Simulation summary

At the PET-OMat-S (machine-learned potential) level, CoSn3 (P42/mnm) shows an enthalpy of formation of 0.1 eV atom⁻¹. According to LDA, Al8NAs4Sb3 (P3m1) has an enthalpy of formation of -0.3 eV atom⁻¹. At the PBE+U level, Fe11 Li1 O17 (Cm) shows an enthalpy of formation of -1.7 eV atom⁻¹. At the PBEsol level, Nb1 O5 W1 (I4mm) shows an enthalpy of formation of -2.3 eV atom⁻¹. At the PBE+D3(BJ) level, ordered Hg₀.₅Mg₀.₅Se (R3m) (remark: doubtful: it includes the strain energy of another functional's geometry) shows an enthalpy of formation of -0.7 eV atom⁻¹. At the PBE+U level, Co5 La3 O14 Zr1 (P1) shows an enthalpy of formation of -2.5 eV atom⁻¹. At the BLYP level, GeSiO4 (P2) (remark: doubtful: it includes the strain energy of another functional's geometry) shows an enthalpy of formation of -2.2 eV atom⁻¹. At the r²SCAN level, Co2 Ir1 Ni1 (P3m1) (remark: doubtful: it includes the strain energy of another functional's geometry) shows an enthalpy of formation of 0.0 eV atom⁻¹.